crystal, space group, method, result
tetragonal KLiMnS₂, I-4m2, DFT (r2SCAN), maximum atomic magnetic moment μ_max 4.05 μ_B; saturation magnetic polarisation J_s 0.00 T; E(lowest non-FM order) − E(FM) -150 meV per magnetic atom
Ca4FeO5, R-3m, r²SCAN+U, energy above the convex hull of competing phases 27 meV atom⁻¹